α-cristobalite SiO2 (101) with silanol number αOH = 4.9 nm⁻² (single silanols), O atom (in C3H9O4Si; bonded to O and Si) of the adsorbed product of the step O-SiMe2(OMe)* + O3 → O-SiMe(OMe)(OOOMe)* (earlier: SiMe2(OMe)2 binds at O-H and loses OMe as MeOH), coverage 0.61 per nm² | r²SCAN ΔSCF on r²SCAN+rVV10 geometries (remark: its lab check passed, but had no case like this; the product may have lower forms) | initial-state term of ΔEB(O 1s) relative to the substrate line 1.39 eV